First-principles data

Q: What does transition-state theory on rev-vdW-DF2 with r2SCAN+rVV10's prefactor give for a single Hf adatom on bare NiAl(110) (remark: the same calculation in r2SCAN+rVV10 missed its lab check on barriers)?
A: The rate per path of hopping in the easiest direction (25 °C) is 40 s⁻¹, the rate per path of hopping in the easiest direction (100 °C) is 6600 s⁻¹, the rate per path of hopping in the easiest direction (250 °C) is 2.2e+06 s⁻¹ and the rate per path of hopping in the easiest direction (400 °C) is 5.5e+07 s⁻¹.

Task: estimate the RPBE result for isolated Ti(ads) at step B (triangular microfacet) of Co(0001) (remark: the same calculation in r2SCAN+rVV10 missed its lab check on metal adatoms).
Answer: adsorption energy at the step's foot, from the free atom (negative if bound) -5.278 eV

Task: estimate the DFT (LDA) result for a parallel bilayer of GaS sliding from AbbA BccB to AbbA CaaC stacking (under a vertical pressure of 2 GPa, sites lettered from the bottom, anions in capitals) (remark: not checked against measurements).
Answer: energy of a shear domain wall (Frenkel-Kontorova model) 1.068 eV/nm, energy of a tensile domain wall (Frenkel-Kontorova model) 1.732 eV/nm and width of a tensile domain wall (Frenkel-Kontorova model) 4.69 nm

Task: estimate the HSE06 on r2SCAN geometries result for a Zn atom (bonded to 5 O; 2.75 Å from the defect) at interstitial H (charge -1; as H on metal; nearest metals Zn at 1.7 Å, Ga at 1.8 Å, Zn at 2.6 Å, Ga at 2.7 Å and Zn at 2.7 Å) in amorphous Ga-Zn mixed oxide with a molar Ga-to-Zn ratio of 1:1 (remark: such values missed their lab check; a learned potential made the glass; usually not the lowest form at this charge; the sign means little, as η is near 1).
Answer: quadrupole coupling C_Q of ⁶⁷Zn 13.1 MHz

Q: What does hybrid DFT (HSE06) give for the vacancy-Hf pair (V_N–Hf_Al) in aluminum nitride (AlN) (charge 0, spin 1, about Cs symmetry, nucleus: N with 4 Al at 1.87 to 1.91 Å, 3.57 Å from the atom with the most spin, mean of 2 alike)?
A: The net p spin on the atom (in its PAW sphere) is 0.032 electrons.

Task: estimate the DFT (r2SCAN) result for Zn-site-doped ZnSe (F-43m) with 3.4×10²⁰ Ga atoms per cm³ (1.56% of that sublattice) (periodic array of neutral dopants, at the undoped r2SCAN lattice, no spin-orbit coupling) (remark: not checked against measurements; one dopant per cell can't show mixed charge states).
Answer: number of free electrons per dopant 1

Q: What does DD-r2SCAN give for the H-Sr pair (H_i–Sr_La) in rhombohedral LaAlO3 [R-3c, rhombohedral] (in its lowest form at each charge) (remark: rough, as the host's stress is far from linear; depends on the cell's size; not checked against measurements)?
A: The relaxation volume (charge +1, Fermi level at the valence band top) is 4.2 Å³ and the relaxation volume (charge +1, Fermi level at the conduction band bottom) is 2.9 Å³.

Q: What does LC-ωPBE-D3(BJ)/SMD//B3LYP-D4 with no outer waters and a literature proton hydration energy give for the aqueous equilibrium [Pt(HSO4)(H2O)3]⁺ ⇌ [Pt(SO4)(H2O)3] + H⁺ (ligand, in any protonation state: sulfate) (remark: the same calculation in ωB97M-V/SMD missed its lab check; the method's mean absolute error on like measurements is 4.1 log units)?
A: The pKa at 25 °C is -5.8.

Task: estimate the RPBE//rev-vdW-DF2 result for the reaction MoHCp2* → MoCp2* + H* on Si-terminated Mo5Si3(110) (remark: this method puts whole depositions too far uphill).
Answer: reaction energy (each species adsorbed separately) -0.53 eV

Task: estimate the DFT (r2SCAN) result for an O atom (bonded to 3 In; 3.61 Å from the defect) at interstitial H (charge -1; as H on metal; nearest metals In at 1.7 Å, In at 2.5 Å, In at 3.1 Å, In at 3.3 Å and In at 3.4 Å) in amorphous In-Zn mixed oxide with a molar In-to-Zn ratio of 5:1 (remark: not checked against measurements; a learned potential made the glass; usually not the lowest form at this charge; includes a lasting rearrangement of the glass; without the cell's charged background, about 0.2 eV higher per unit of positive charge; with the core hole its sign may differ).
Answer: initial-state O 1s binding-energy shift (relative to its element's mean in the defect-free film) -0.11 eV and initial-state O 1s binding-energy shift (relative to the same atom without the defect) 0.17 eV

Task: estimate the PBEsol ΔSCF on r2SCAN+rVV10 geometries result for an O atom (in C3H7O; bonded to C, and to Si of the surface) of reacted iPrOH (split into C3H7O (on Si) and H (on N)) on bare β-Si3N4(0001) (coverage 0.67 per nm²) (remark: not checked against measurements; the surface is metastable, as it has a lower form; other products may be lower).
Answer: core-level O 1s binding-energy shift (relative to O bonded to H and C in gaseous iPrOH) -1.46 eV

Task: estimate the DFT (r2SCAN) result for the Pt-Al compound PtAl2 [Fm-3m, cubic] (fluorite-type structure, under a constant hydrostatic pressure of 8 GPa, in tension along [100], other stresses relaxed, stress and strain counted from the hydrostatic state).
Answer: strain enthalpy (at 1% tensile strain) 0.5 meV/atom, strain enthalpy (at 2.5% tensile strain) 3.2 meV/atom, strain enthalpy (at 5% tensile strain) 11.9 meV/atom and strain enthalpy (at 7.5% tensile strain) 25.7 meV/atom

Task: estimate the DD-r2SCAN result for the Ta-N pair (Ta_Hf–N_O) in monoclinic HfO2 (on the O site with 4 Hf neighbours at a mean 2.20 Å, net spin 0 μB at charge 0 and 1 μB at charge -1) (remark: from an extrapolated curve; such barriers missed their lab check, and real ones can be far lower).
Answer: classical capture barrier from the configuration-coordinate curves (electron capture at charge 0) 0.02 eV

Task: estimate the CCSD(T)//ωB97X-D3(BJ) result for the gas-phase ligand-exchange reaction ScHBr2 + BH3 → ScH2Br + BH2Br (remark: not checked against measurements).
Answer: reaction enthalpy at 298 K 144.1 kJ/mol

Q: What does r2SCAN (VASP) give for yttrium on a gold site at a coherent twin boundary (CTB) on (111) in Au [Fm-3m, cubic] (remark: not checked against measurements)?
A: The segregation energy (on the site nearest the fault plane, negative if bound) is -0.011 eV and the segregation energy (on the lowest site near the fault, negative if bound) is -0.026 eV.

Q: What does DFT (LDA) give for a bilayer of α-In2Se3-type In2S3 (fourfold side down) on α-In2Se3-type In2S3 (fourfold side up) midway between AcBbA BcCaB and AcBbA CaAbC stacking (at -2% biaxial strain, sites lettered from the bottom, anions in capitals) (remark: not checked against measurements; a layer's own planes slip at some shifts, so it may keep its form only by symmetry)?
A: The energy relative to AcBbA BcCaB stacking is 17.33 meV per unit cell and the interlayer spacing between the facing atomic planes is 3.005 Å.

Task: estimate the HSE06 ΔSCF result for an Al atom (bonded to 4 O at 1.70 to 1.83 Å; 2.5 Å from the defect's centre; 4.5 Å into the amorphous Al2O3 from the interface at the Ga face (0001) of Al0.25Ga0.75N) at interstitial H (charge -1; 3.4 Å into the amorphous Al2O3 from the interface at the Ga face (0001) of Al0.25Ga0.75N) in a stack of Al2O3-on-Al0.25Ga0.75N heterostructure with (0001) substrate orientation (remark: atoms' shifts narrowly missed their lab check; one small model of the interface; the glass has partly ordered; the frozen core made Al's shifts 12% off in test molecules; includes this model's interface dipole).
Answer: core-level Al 2p binding-energy shift (relative to the mean line inside the Al0.25Ga0.75N without the defect) 0.45 eV

Task: estimate the HSE06 (partly with r2SCAN force constants) + T-matrix and Boltzmann transport result for P at the O position (P_O) in zinc indium gallium oxide (ZnInGaO4) [R3m, rhombohedral] (ordered model, (3 Ga + 1 Zn)-coordinated O site, charge +1, P relaxed off the site, no free-carrier scattering, 1e20 defects/cm³) (remark: the same calculation in r2SCAN missed its lab check on dopants that give free carriers; the defect's scattering is probably a little low; the real, disordered material conducts heat much less well).
Answer: mean phonon-defect scattering rate from the force-constant change alone (0.5 THz) 0.062 ns⁻¹ and mean phonon-defect scattering rate from the force-constant change alone (1 THz) 1.2 ns⁻¹

Task: estimate the DFT (LDA) result for the antipolar Pbca phase of HfO2 with 6.25% Sn substitution on the cation sublattice (clamped to the polar phase's (111) plane at +2% biaxial strain, in its own lowest orientation, one quasi-random Hf30Sn2O64 cell) (remark: not checked against measurements).
Answer: shortest edge of the pseudocubic cell 5.005 Å, middle edge of the pseudocubic cell 5.040 Å and longest edge of the pseudocubic cell 5.221 Å

Task: estimate the r2SCAN molecular dynamics result for one impact of a neutral 50 eV Ar atom on Si(111), with one H on each top Si atom, after 5.2 exchanges per nm² of H for Cl (incident along the normal, on a line that passes 1.16 Å from Cl 2.0 Å above the top and 1.16 Å from Si 0.1 Å below the top, slab at 0 K, at the moment of the greatest force on the projectile) (remark: one trajectory, not a mean).
Answer: force on the projectile 33.6 eV/Å, distance from the projectile to the nearest Cl atom 1.62 Å and kinetic energy of the projectile 32.79 eV

Task: estimate the PBEsol ΔSCF on r2SCAN+rVV10 geometries result for a surface O atom (bonded to O and 3 La; 2.7 Å below the adsorbate-free surface's top heavy atom) beside reacted F2 (split into 2 × F (on La)) on hydroxylated hexagonal La2O3(0001) with a surface OH concentration of 10.0 × 10¹⁴ cm⁻² (coverage 0.83 per nm²) (remark: its lab check passed, but had no case like this; one of several forms of this termination; the surface is metastable, as it has a lower form; the substrate's O line converged slowly; other products may be lower; a little less sure, as it converged slowly).
Answer: core-level O 1s binding-energy shift (relative to the substrate's own line) 2.86 eV

Task: estimate the r2SCAN on HSE06 geometries result for the Fe-Ca pair (Fe_Ga–Ca_Ga) in beta-Ga2O3 [C2/m, monoclinic] (charge -1, spin 5/2, on the Ga site with 6 O at a mean 2.00 Å and the Ga site with 6 O at a mean 2.00 Å, about C1 symmetry, nucleus: O with 2 Ga at 1.83 to 1.97 Å, 1 Fe at 2.07 Å and 1 Ca at 2.31 Å, 2.07 Å from the atom with the most spin) (remark: in a test radical the isotropic part was over 25% off the all-electron value).
Answer: isotropic ¹⁷O hyperfine coupling a -13.2 MHz and axial ¹⁷O hyperfine coupling b (A∥ = a + 2b) -2.45 MHz

Q: What does DFT (r2SCAN) give for a Ga atom (bonded to 4 O; 3.07 Å from the defect) at an O vacancy (charge +2; the missing O was bonded to 2 Ga and 1 Zn; nearest metals Zn at 1.7 Å, Ga at 2.2 Å, Ga at 2.6 Å, Ga at 3.1 Å and Zn at 3.1 Å) in amorphous Ga-Zn mixed oxide with a molar Ga-to-Zn ratio of 2:1 (remark: not checked against measurements; a learned potential made the glass; includes a lasting rearrangement of the glass; without the cell's charged background, about 0.2 eV higher per unit of positive charge; with the core hole its sign may differ)?
A: The initial-state Ga 1s binding-energy shift (relative to its element's mean in the defect-free film) is -0.04 eV and the initial-state Ga 1s binding-energy shift (relative to the same atom without the defect) is -0.35 eV.

Q: What does ωB97X-V give for the transition state of the gas-phase ligand exchange MoOCl4 + Al(N(CH3)2)3 → MoO(N(CH3)2)Cl3 + Al(N(CH3)2)2Cl (singlet path)?
A: The Al-Cl distance (forming bond) is 2.27 Å and the Al-Cl Mayer bond order (forming bond) is 0.66.